r²SCAN gives ordered PbS0.2Se0.8 (Immm) a density of 7.950 g/cm³, a mean distance to the nearest neighbour of 3.050 Å, a lattice constant a of 4.338 Å, a lattice constant b of 6.142 Å, a lattice constant c of 21.70 Å and a mean distance from the Pb site to its 6 nearest neighbours of 3.069 Å.
LDA predicts that the potassium lanthanum titanium oxide KLaTi2O6 (Fm-3m) has a density of 5.374 g/cm³ and a mean distance to the nearest neighbour of 2.085 Å.
PBE gives Si3P4 (P6_3) a density of 2.276 g/cm³, a mean distance to the nearest neighbour of 2.253 Å, a lattice constant a of 9.788 Å, a lattice constant c of 3.660 Å and a shortest distance from Si to another atom of 2.247 Å.
r²SCAN predicts that ordered SnS0.5Se0.5 (P4/mmm) has a density of 5.572 g/cm³, a mean distance to the nearest neighbour of 2.959 Å, a lattice constant a of 4.189 Å, a lattice constant c of 5.918 Å and a mean distance from the Sn site to its 6 nearest neighbours of 2.961 Å.
PBEsol gives wurtzite ZnTe (P63mc) a density of 5.725 g/cm³, a mean distance to the nearest neighbour of 2.628 Å, a lattice constant a of 4.282 Å, a lattice constant c of 7.050 Å and a mean distance from the Te site to its 4 nearest neighbours of 2.629 Å. When ZnTe (P63mc) is measured, a = 4.31, c = 7.09 Å (wurtzite, 298 K). When ZnTe (F-43m) is measured, the density is 5.51 g/cm³ (300 K).
PBEsol predicts that the scandium gallium nitride Sc2GaN3 (P-3m1) has a density of 5.267 g/cm³, a mean distance to the nearest neighbour of 2.185 Å, a lattice constant a of 3.128 Å, a lattice constant c of 7.503 Å and a mean distance from the Ga site to its 6 nearest neighbours of 2.157 Å.
PBEsol gives the barium ruthenium tantalum oxide Ba2RuTaO6 (Fm-3m) (+2% uniaxial strain along [001]) a density of 8.221 g/cm³, a mean distance to the nearest neighbour of 2.166 Å, a shortest distance from Ru to its first shell of neighbours of 2.022 Å, a longest distance from Ru to its first shell of neighbours of 2.081 Å and a mean transverse strain of -0.446 %.
PBEsol predicts that ordered In0.5Al0.5N (P3m1) has a density of 5.459 g/cm³, a mean distance to the nearest neighbour of 1.972 Å, a lattice constant a of 3.315 Å, a lattice constant c of 10.85 Å and a mean distance from the In site to its 4 nearest neighbours of 2.111 Å.
PBEsol gives the magnesium manganese oxide MgMnO2 (P4/mmm) (remark: not the ground state) a density of 4.565 g/cm³, a mean distance to the nearest neighbour of 1.995 Å, a lattice constant a of 3.744 Å, a lattice constant c of 2.887 Å and a mean distance from the Mn site to its 4 nearest neighbours of 1.872 Å.
PBEsol gives La2Ti2O5Se (P4/mmm) a density of 6.282 g/cm³, a mean distance to the nearest neighbour of 2.168 Å, a lattice constant a of 3.987 Å, a lattice constant c of 8.855 Å and a mean distance from the Se site to its 2 nearest neighbours of 2.555 Å.
r²SCAN gives Fe7Co intermetallic (Im-3m) (-2% biaxial strain in the (001) plane) a density of 8.187 g/cm³, a mean distance to the nearest neighbour of 2.457 Å, a shortest distance from Fe to its first shell of neighbours of 2.457 Å, a longest distance from Fe to its first shell of neighbours of 2.457 Å and a strain normal to the (001) plane of 2.748 %.
PBE predicts that the cobalt nickel tin silicide Co2Ni2SnSi7 (Fmm2) has a density of 5.448 g/cm³, a mean distance to the nearest neighbour of 2.327 Å, a lattice constant a of 7.795 Å, a lattice constant b of 7.802 Å, a lattice constant c of 11.04 Å and a mean distance from the Sn site to its 10 nearest neighbours of 2.658 Å.